DFT results

formula & system & theory & remark & result \\
\hline
the reaction cyclo[CH2CH2CH2CH2CH2CH]* → cyclo[CH2CH2CH2CH2CHCH]* + H* on Rh(100) & - & harmonic transition-state theory on r²SCAN+rVV10//rev-vdW-DF2 & the same calculation in rev-vdW-DF2 missed its lab check on barriers & log10 of the rate constant of the forward reaction in s⁻¹ at 200 °C 10.7; log10 of the rate constant of the forward reaction in s⁻¹ at 300 °C 11.0; log10 of the rate constant of the forward reaction in s⁻¹ at 400 °C 11.3; log10 of the reverse rate coefficient in s⁻¹ per surface site at 300 °C, for unit coverages of the reacting species 5.8 \\
reaction Ru(EtCp)(dmpd)* → Ru(cyclo[C(CHCH3)CHCHCHCH])(dmpd)* + H* on Ru(0001) precovered with 7.5 CO per nm² & 1.59 nm² cell, dmpd: 2,4-dimethylpentadienyl & harmonic transition-state theory on r²SCAN+rVV10//rev-vdW-DF2 & the same calculation in rev-vdW-DF2 missed its lab check on clean surfaces' barriers; may be too fast, as any rise to the separated fragments isn't counted & log10 of the rate constant of the forward reaction in s⁻¹ at 200 °C 9.7; log10 of the rate constant of the forward reaction in s⁻¹ at 300 °C 10.3; log10 of the rate constant of the forward reaction in s⁻¹ at 400 °C 10.8 \\
elementary step *N$_{2}$H$_{4}$ → 2 *NH$_{2}$ on Mo(110) in the presence of 12.5 preadsorbed CO species per nm² & surface cell area 1.12 nm² & harmonic transition-state theory on rev-vdW-DF2 & this method missed its lab check on clean surfaces' barriers & log10 of the rate constant of the forward reaction in s⁻¹ at 200 °C 0.6; log10 of the rate constant of the forward reaction in s⁻¹ at 300 °C 2.8; log10 of the rate constant of the forward reaction in s⁻¹ at 400 °C 4.4; log10 of the reverse rate coefficient in s⁻¹ per surface site at 300 °C, for unit coverages of the reacting species -10.7 \\
reaction Ir(MeCp)(chd)* → Ir(chd)* + (MeCp)* on Ir(211) precovered with 7.7 O per nm² & 1.82 nm² cell, chd: 1,3-cyclohexadiene & harmonic transition-state theory on r²SCAN+rVV10//rev-vdW-DF2 & the same calculation in rev-vdW-DF2 missed its lab check on clean surfaces' barriers; an adsorbate's ring lies on the surface, and has nearly left its metal; an adsorbed state may be short-lived; may be too fast, as any rise to the separated fragments isn't counted & log10 of the rate constant of the forward reaction in s⁻¹ at 200 °C 12.4; log10 of the rate constant of the forward reaction in s⁻¹ at 300 °C 12.4; log10 of the rate constant of the forward reaction in s⁻¹ at 400 °C 12.4 \\